Calculations on AlSc$_2$N$_3$ [Immm, No. 71] (ε_[010] = +2.4%, uniaxial) with AK13 yield a theoretical lowest direct bandgap of 2.332 eV. With r2SCAN+rVV10, we obtain for trigonal Se [P3121] (-3% biaxial strain in the (0001) plane) an E$_{strained}$ − E$_{unstrained}$ of 3.927 meV atom⁻¹ and a mean biaxial stress (tension positive) of -0.731 GPa. Calculations on Mg2CdZnSe4 [Amm2] with DFT-PBEsol yield a ⟨ε$_∞$⟩ of 5.997 and an isotropically averaged refractive index n(λ → ∞) of 2.449. With DFT-PBEsol, we obtain for LiAg2La3O6 [C2/m] an arithmetic mean of the Voigt and Reuss shear moduli of 23.76 GPa, a Young's modulus (Voigt–Reuss–Hill average) of 65.81 GPa, a Poisson's ratio (Voigt–Reuss–Hill average) of 0.385, a polycrystalline longitudinal elastic wave velocity v$_l$ of 4.814 km s⁻¹ and a transverse acoustic velocity v$_T$ in polycrystalline form of 2.082 km s⁻¹. With DFT (r2SCAN), we obtain for In$_5$PAs$_3$Sb [R3m, No. 160] a lowest zone-center optical phonon frequency (negative if imaginary) of 29.00 cm^-1, a directionally averaged lattice thermal conductivity κ$_L$ at room temperature of 12.72 W/mK, an in-plane (⊥ c) lattice thermal conductivity at room temperature of 13.93 W/mK, a c-axis lattice thermal conductivity at room temperature of 10.31 W/mK and an average κ$_L$ at room temperature (isotopically pure) of 12.76 W/mK. Calculations on Al$_2$Pt$_2$AgLa [Cccm, No. 66] with AM05 yield a theoretical band gap of 0.00 eV. With hybrid DFT (HSE06), we obtain for ZnLi$_2$GeTe$_4$ [I-42m, No. 121] a theoretical lowest direct bandgap of 1.324 eV. With r2SCAN+rVV10, we obtain for AuFe$_4$Ti [F-43m, No. 216] (remark: doubtful) a formation enthalpy of -0.11 eV per atom.